Calculated properties

[LAK on r²SCAN geometries] In-Ga-Zn oxide (amorphous, 2:3:1 metal atomic ratio), O atom (bonded to 1 In and 3 Zn at 1.97 to 2.34 Å), defect-free, quenched sample 2 (remark: such values missed their lab check; a learned potential made the glass): quadrupole coupling C_Q of ¹⁷O = -2.85 MHz
[ωB97X-D3(BJ)] gaseous SnCl(OH)⁺, doublet, cation of: chloro(hydroxo)tin: Hirshfeld charge on the Sn atom = 0.98 e, Hirshfeld charge on the Cl atom = 0.04 e, Hirshfeld charge on the hydroxo ligand = -0.02 e, Hirshfeld spin population on the Sn atom = 0.51, Hirshfeld spin population on the Cl atom = 0.22, Hirshfeld spin population on the hydroxo ligand = 0.27
[ωB97M-V/SMD//B3LYP-D4] the aqueous cleavage of the Si-O bond of Si(OH)3-OSiH3 (a cluster model of SiO2) by F⁻, no further explicit waters, etchant at 1 mol/L, associative path (remark: this method missed its lab check; with so few waters the separated reactants lie too high, so the etchant seems too reactive): gas-phase electronic part of the Gibbs energy barrier at 25 °C = 14.0 kJ/mol, continuum solvation part of the Gibbs energy barrier at 25 °C = 37.1 kJ/mol, zero-point part of the Gibbs energy barrier at 25 °C = -6.0 kJ/mol, thermal enthalpy part of the Gibbs energy barrier at 25 °C = -0.1 kJ/mol, entropic (-TΔS) part of the Gibbs energy barrier at 25 °C = -1.4 kJ/mol
[r²SCAN molecular dynamics] Si2N2O, recoiling O atom, sinoite structure, axes c < b < a, bonded to 2 Si, 200-atom cell at 0 K, kicked about 3° off the line of one of its bonds, away from that neighbour, 29° from pointing at a bonded neighbour, 99° from the c axis, on a line that passes 0.5 Å from the N atom 2.7 Å ahead: greatest kinetic energy of any other atom (after a recoil of 11.9 eV) = 4.0 eV, greatest kinetic energy of any other atom (after a recoil of 14.3 eV) = 4.7 eV, greatest kinetic energy of any other atom (after a recoil of 17.2 eV) = 5.7 eV, greatest kinetic energy of any other atom (after a recoil of 18.8 eV) = 6.2 eV, greatest kinetic energy of any other atom (after a recoil of 20.6 eV) = 6.7 eV
[LC-ωPBE-D3(BJ)/SMD//B3LYP-D4] the aqueous oxidation of the Si-H bond of SiH-H on an edge of a ten-atom cage cut from silicon and capped with H, as on a (100) face (a cluster model of silicon) by peracetic acid, 3 further explicit waters, etchant at 1 mol/L, multistep oxidation (remark: this method missed its lab check; the change with temperature is unreliable): log10 of the Eyring rate per bond in s⁻¹ (80 °C, 1 mol/L of etchant) = -11.7
[harmonic transition-state theory on RPBE//rev-vdW-DF2] conversion of adsorbed Cp to adsorbed CHCHCHCHCH on Mo(110): log10 of the forward rate constant in s⁻¹ (200 °C) = 6.2, log10 of the forward rate constant in s⁻¹ (300 °C) = 7.4, log10 of the forward rate constant in s⁻¹ (400 °C) = 8.2, log10 of the backward rate constant in s⁻¹ (300 °C) = 3.1
[PBEsol] rutile-structured TiO₂, (110) film clamped to the lattice of RhO2, space group Cmm2, the ideal rutile cell's axes a ≤ b, single domain at 0 K and fixed strain (remark: the same calculation in r2SCAN+rVV10 missed its lab check; the cell is polar, so this may be a frozen ferroelectric's response; undoped rutile TiO2 comes out much too soft): permittivity between fields of ±1 MV/cm (normal to the film) = 177, polarization induced by 1 MV/cm (normal to the film) = 15.56 μC/cm², energy density stored at 1 MV/cm (normal to the film) = 7.83 J/cm³
[r²SCAN on HSE06 geometries] 4H-silicon carbide in #186, nearest-neighbor O_C–V_Si pair, 4H polytype, charge +1, spin 3/2, on the hexagonal site of C and the quasi-cubic site of Si, about Cs symmetry, nucleus: Si with 4 C at 1.85 to 1.89 Å, 1.85 Å from the atom with the most spin, mean of 4 alike (remark: a state with opposed spins is lower; not HSE06's ground state; the isotropic part lacks core polarization): isotropic ²⁹Si hyperfine coupling a = 10.8 MHz, axial ²⁹Si hyperfine coupling b (A∥ = a + 2b) = 0.27 MHz
[r²SCAN] a-HfO₂/a-InGaZnO₄ interface with a nearby oxygen vacancy, 2.4 Å into the amorphous InGaZnO4 from interface 1 (remark: one site in one model; one charge is only metastable; the glass itself may hold the carrier; includes a wider rearrangement of the stack; a lower structure may be missing; the same calculation in HSE06 missed its lab check): transition level above valence band of amorphous InGaZnO4 (+2/0) = 2.04 eV
[r²SCAN+rVV10] Cl/Ge(100), coverage 6.3 Cl nm⁻², adsorbed on the clean p(2×2) buckled-dimer reconstruction, 1.28 nm² cell (remark: from a provisional projection): mean ICOHP of the intact back bonds to Ge before the modification (surface Ge bonded to 1 Cl of the added atoms) = -4.86 eV, mean ICOHP of the intact back bonds to Ge after the modification (surface Ge bonded to 1 Cl of the added atoms) = -4.99 eV
[ωB97M-V//r²SCAN+rVV10] amorphous SiO2 with 4.1 OH per nm², carrying the product of Ru(chd)(CO)3 → Ru(chd)(CO)2* + CO, reaction Ru(chd)(CO)2* + H2 → Ru(chd)(CO)2(H2) (which leaves the surface), 1.45 nm² cell (remark: not checked against measurements; one patch of a glass that a learned potential made; the precursor's own reaction is doubtful; the slab has a lower form): reaction energy (from the separated reactants to the adsorbed products) = -0.46 eV, reaction energy (from the separated reactants to the separated products) = 0.30 eV, desorption energy of the gaseous product = 0.77 eV
[RPBE//rev-vdW-DF2] reaction RhF6(g) + 3 chd(g) → Rh(s) + 3 C6H6(g) + 6 HF(g), chd: 1,3-cyclohexadiene (remark: this method missed its lab check, putting depositions too far uphill): electronic reaction energy = -8.14 eV, reaction free energy with each gas at 1 bar (200 °C) = -11.55 eV, reaction free energy with each gas at 1 bar (300 °C) = -12.21 eV, reaction free energy with each gas at 1 bar (400 °C) = -12.88 eV
[PBE0-D3(BJ)//ωB97X-D3(BJ)] gaseous Bi(OtBu), name: (tert-butoxo)bismuth (remark: not checked against measurements): vertical ionization energy = 7.35 eV, adiabatic ionization energy = 7.31 eV, vertical electron affinity = 1.03 eV, adiabatic electron affinity = 1.23 eV, anion vertical detachment energy = 1.24 eV
[harmonic transition-state theory on r²SCAN+rVV10//rev-vdW-DF2] fragmentation of adsorbed CH₃CH into CH₃ and CH adspecies on Al-terminated RuAl(100) (remark: the same calculation in rev-vdW-DF2 missed its lab check on barriers): log10 of the forward rate constant in s⁻¹ (200 °C) = -1.0, log10 of the forward rate constant in s⁻¹ (300 °C) = 1.5, log10 of the forward rate constant in s⁻¹ (400 °C) = 3.2, log10 of the backward rate constant in s⁻¹ (300 °C, per site at unit coverages) = 0.0
[r²SCAN+rVV10] Si(100)-(2×1), with one H on each dimer atom, inhibitor layer of butylphosphonic acid (bound by BuPO3H2 + H* → PC4H10O3* + H2), 1.18 nm² cell, 0.8 molecules per nm² (remark: this layer may not form): highest occupied level of the slab (relative to vacuum) = -4.82 eV, lowest unoccupied level of the slab (relative to vacuum) = -3.18 eV
[r²SCAN] 4H-SiC (P63mc) with Sb on 2.08% of the C sites (1.0×10²¹ cm⁻³), periodic array of neutral dopants, site beside 4 Si (hexagonal), at the undoped r2SCAN lattice, site symmetry 3m, no spin-orbit coupling (remark: the same calculation in HSE06 missed its lab check; another form is close in energy, and other methods may prefer it): computed change in the band gap (undoped host with as many electrons in jellium) = -0.009 eV, optical effective mass (undoped host with as many electrons in jellium) = 0.429 m_e, unscreened plasma energy (undoped host with as many electrons in jellium) = 1.80 eV
[PBE0-D3(BJ)//ωB97X-D3(BJ)] gas-phase electron-impact dissociative ionization e + NiF₂ → NiF⁺ + F + 2e (remark: not checked against measurements): thermochemical threshold energy at 0 K = 14.19 eV
[ωB97X-D3(BJ)] gaseous Bi(OH)⁻, doublet, anion of: hydroxobismuth: zero-point energy = 0.322 eV
[harmonic transition-state theory on r²SCAN+rVV10//rev-vdW-DF2] (CH₃)₃CNH₂* → CH₃C(CH₃)CH₃* + NH₂* on the N-terminated ε-TaN(101̄1) surface (remark: the same calculation in rev-vdW-DF2 missed its lab check on barriers; further bonds break past the saddle): log10 of the forward rate constant in s⁻¹ (200 °C) = 1.7, log10 of the forward rate constant in s⁻¹ (300 °C) = 3.8, log10 of the forward rate constant in s⁻¹ (400 °C) = 5.3, log10 of the backward rate constant in s⁻¹ (300 °C, per site at unit coverages) = -6.7, log10 of the reaction probability per collision from the gas (300 °C) = 0.0
[HISS] a regular Hf-O bond near the interface of amorphous HfO2 on amorphous In2O3, 2.0 Å into the amorphous HfO2 from interface 1, total charge 0, reaction: Hf-O + H2 → Hf-H + H-O (remark: one path at one site in one model; may include a change elsewhere in the stack; not checked against measurements): forward barrier = 0.95 eV, reverse barrier = 0.62 eV, reaction energy (final less initial state) = 0.34 eV
[transition-state theory on optB88-vdW//r²SCAN+rVV10] amorphous HfO₂ with 6.7 OH/nm², reaction [C2H5O]* + Ru(EtCp)2 → EtCp* + [C2H5O]Ru(EtCp) (Ru(EtCp)2 = bis(ethylcyclopentadienyl)ruthenium) at a full inhibitor layer of ethanol (bound by EtOH + OH* → C2H5O* + H2O; 5.9 per nm²), less one molecule per cell,, 1.19 nm² cell, gas at 10 Pa (remark: not checked against measurements; from a constrained structure, not a true saddle; one patch of a glass that a learned potential made; with estimated vibrations): log10 of the rate constant of the reaction from the adsorbed state in s⁻¹ (250 °C) = -40.2
[r²SCAN+rVV10] one Ag atom on free-standing pristine graphene sheet under 2% biaxial tension, where it lands, in a periodic sheet of 72 atoms: work function (on the atom's side) = 4.41 eV
[r²SCAN] tetragonal P42/nmc phase of HfO₂ with 6.25% Si on cation sites, the dopants filling neighbouring cation planes one after another, planes normal to the polar phase's c axis, stress-free, Hf30Si2O64 cell (remark: the same calculation in r2SCAN+rVV10 missed its lab check; the tetragonal cell is distorted, and is tetragonal only on average): energy relative to the polar Pca21 phase = -12.0 meV per formula unit
[PBEsol] rutile TiO2, (111) film strained 50% of the way to the lattice of WO2, space group C2/c (remark: not checked against measurements): strain energy relative to the stress-free cell = 25.3 meV per formula unit, mean in-plane stress (positive if tensile) = 4.8 GPa, strain imposed on the film's plane through the basal lattice constant (positive if tensile) = 3.23 %, strain imposed on the film's plane through lattice constant c (positive if tensile) = -2.90 %
[ωB97M-V//ωB97X-D3(BJ)] gaseous MoO(NH2)⁻, triplet, anion of: amidooxomolybdenum: electronic energy of the quintet relative to the triplet = 0.29 eV
[r²SCAN] Σ3 (110) twist grain boundary in bcc Fe (remark: not checked against measurements; r2SCAN probably overstates its magnetism): work of separation to the crystal's plain, relaxed faces = 4.74 J/m²
[LAK on r²SCAN geometries] low-density non-crystalline InGaZnO₄ (mass density 5.53 g/cm³), O atom (bonded to 3 In; 2.82 Å from the defect) at interstitial H (charge +1; as a hydroxyl; nearest metals Zn at 2.3 Å, Zn at 2.4 Å, In at 2.5 Å, Ga at 2.7 Å and Ga at 3.4 Å) (remark: such values missed their lab check; a learned potential made the glass): quadrupole coupling C_Q of ¹⁷O = 5.14 MHz
[ωB97M-V//ωB97X-D3(BJ)] gas-phase dissociation Hacnac⁻ → CH3C(O)CHC(CH3)NH + CH3⁻, parent molecule: 4-methylamino-3-penten-2-one (remark: not checked against measurements; more diffuse functions might bind the anion more; the ion is at best metastable; a dipole-bound anion wouldn't show in this basis): dissociation energy at 0 K = 2.88 eV
[PBEsol + non-self-consistent spin-orbit coupling on rescaled r²SCAN geometries] NbAs in I41md, free-standing 1.18 nm thick (001) film, 8 atomic layers, unlike faces with the top one Nb-terminated, with 8.3 Cl atoms/nm² adsorbed in an ordered layer on the top face, 300 K, current along the more conductive in-plane <100> axis (remark: not checked against measurements): ballistic conductance per width (Fermi level shifted by -0.2 eV) = 8.52 G₀/nm, ballistic conductance per width (Fermi level shifted by -0.1 eV) = 8.44 G₀/nm, ballistic conductance per width (Fermi level shifted by +0.1 eV) = 5.73 G₀/nm, ballistic conductance per width (Fermi level shifted by +0.2 eV) = 3.64 G₀/nm
[r²SCAN] neodymium-doped tetragonal ZrO₂ (space group P42/nmc) with Nd on 6.25% of its cation sites and compensating vacancies on 1.56% of its O sites, clamped to the polar phase's (111) plane at 0% biaxial strain, in its own lowest orientation, one quasi-random Zr30Nd2O63 cell (remark: the same calculation in r2SCAN+rVV10 missed its lab check; the tetragonal cell is distorted, and is tetragonal only on average): mean static permittivity (at fixed strain) = 43.4, static permittivity normal to the film (at fixed strain, with its fourfold axis at about 55° to the film's normal) = 44.3, lowest principal static permittivity (at fixed strain) = 23.0, middle principal static permittivity (at fixed strain) = 45.6, highest principal static permittivity (at fixed strain) = 61.7
[r²SCAN+rVV10] periodic bulk crystal of SnF₄ in I4/mmm, etch reaction SnF4(s) + CH4(g) → SnF3(CH3)(g) + HF(g): overall reaction energy per atom removed = 2.44 eV
[DD-RSH-CAM] 2H-tungsten diselenide, Br_Se defect (remark: not converged with the cell's size; this method missed its lab check on levels): emission width at 300 K (hole capture at charge 0) = 0.20 eV